Calculated properties

a-InGaZnO4, Zn atom (neighbours O at 1.93, 2.04 and 2.04 Å; H at 1.69 Å; nearest metal Zn at 2.70 Å; 1.69 Å from the defect) at an O vacancy holding one H (charge 0; as H on metal; the missing O was bonded to 1 Ga and 3 Zn; nearest metals Zn at 1.7 Å, Zn at 1.9 Å, Ga at 2.1 Å, Zn at 2.2 Å and In at 3.4 Å) by r²SCAN (remark: not checked against measurements; a learned potential made the glass; it may ionize in a larger cell; the isotropic part lacks core polarization; this form is never the stable one in HSE06) → isotropic ⁶⁷Zn hyperfine coupling constant -17.3 MHz, smallest-magnitude principal value of the ⁶⁷Zn hyperfine tensor -8.0 MHz, intermediate-magnitude principal value of the ⁶⁷Zn hyperfine tensor -17.6 MHz, largest-magnitude ⁶⁷Zn A-tensor principal component -26.2 MHz
a-In–Ga–Zn–O with cation ratio In:Ga:Zn = 1:4:1, Zn atom (neighbours O at 1.92, 1.98 and 2.03 Å; nearest metal Ga at 2.62 Å; 2.28 Å from the defect) at an O vacancy holding one H (charge 0; as H on metal; the missing O was bonded to 1 In, 1 Ga and 1 Zn; nearest metals Zn at 2.3 Å, Ga at 2.4 Å, In at 2.6 Å, Ga at 2.9 Å and Zn at 3.1 Å) by r²SCAN (remark: not checked against measurements; a learned potential made the glass; the isotropic part lacks core polarization; this form is never the stable one in HSE06) → isotropic ⁶⁷Zn hyperfine coupling constant 204 MHz, smallest-magnitude principal value of the ⁶⁷Zn hyperfine tensor 194 MHz, intermediate-magnitude principal value of the ⁶⁷Zn hyperfine tensor 197 MHz, largest-magnitude ⁶⁷Zn A-tensor principal component 223 MHz